When Bi solute in tetragonal Ru-Al compound Ru2Al3 (I4/mmm) (rich limits set by the pure elements or spontaneous vacancies, ignoring other compounds) is calculated with RPBE on r2SCAN geometries (remark: the same calculation in r2SCAN missed its lab check; this route is in doubt), the Ru-rich equilibrium activation enthalpy of diffusion via V_Ru, with its most stable site as the zero of energy is 7.35 eV, the equilibrium Ea for Al-vacancy-assisted diffusion from the ground-state site, Ru-rich is 2.64 eV, the equilibrium Ea for Ru-vacancy-assisted diffusion from the ground-state site, Al-rich is 3.23 eV and the Al-rich equilibrium activation enthalpy of diffusion via V_Al, with its most stable site as the zero of energy is 4.13 eV. We ran r2SCAN meta-GGA on dissolved V in RuSi (Pm-3m) (rich limits set by the pure elements or spontaneous vacancies, ignoring other compounds) (remark: this method missed its lab check; the lone guest isn't fully relaxed; this route is in doubt) and found that its Ru-rich equilibrium activation enthalpy of diffusion via V_Ru, with its most stable site as the zero of energy is 4.48 eV, its equilibrium Ea for Si-vacancy-assisted diffusion from the ground-state site, Ru-rich is 3.93 eV, its equilibrium Ea for Ru-vacancy-assisted diffusion from the ground-state site, Si-rich is 4.21 eV and its Si-rich equilibrium activation enthalpy of diffusion via V_Si, with its most stable site as the zero of energy is 4.74 eV.